Calculated properties

La₂ZnSnO₆(101̄4) surface (#148), outermost layer 2 O, subsurface La₂ZnSnO₂, from the bulk band edges by r²SCAN → electron affinity (EA) 2.38 eV
K₂AuBi(100) surface (#63), outermost layer K, subsurface AuBi, from the bulk band edges by HSE → electron affinity (EA) 0.69 eV
La₂Mo₃O₁₂(010) surface (#15), outermost layer 4 O, subsurface 2 O, from the bulk band edges by HSE → electron affinity (EA) 3.36 eV
Sr₂PtIrO₆(110) surface (#12), outermost layer O, subsurface Sr, from the bulk band edges by r²SCAN → electron affinity (EA) 4.03 eV
ZnBeSi2N4 (I-4), (110) surface, ending in ZnSiN2 over N, from the bulk band edges by r²SCAN → electron affinity (EA) 2.15 eV
Ca3AlN3 (P21/c), (001) surface, ending in Ca over N, from the bulk band edges by r²SCAN → electron affinity (EA) -0.35 eV
Ga₂GeSe(110) surface (#122), outermost layer Ga, subsurface GeSe, from the bulk band edges by HSE → electron affinity (EA) 4.05 eV
Ca₃GeN₃(101̄1) surface (#148), outermost layer Ca, subsurface N, from the bulk band edges by r²SCAN → electron affinity (EA) 1.85 eV
Mg₂CdZnSe₄(110) surface (#121), outermost layer Se, subsurface 2 Mg, from the bulk band edges by r2SCAN+rVV10 → electron affinity (EA) 3.88 eV
V₂O₃(OH)₂(001) surface (#12), outermost layer H, subsurface O, from the bulk band edges by HSE → electron affinity (EA) 3.39 eV
NiCr₂Se₄(401̄) surface (#12), outermost layer Se, subsurface Cr, Se and Ni, from the bulk band edges by r²SCAN → electron affinity (EA) 5.44 eV
ordered Hg₀.₅Zn₀.₅Se(110) surface (#33), outermost layer ZnSe, subsurface ZnSe, from the bulk band edges by HSE → electron affinity (EA) 4.93 eV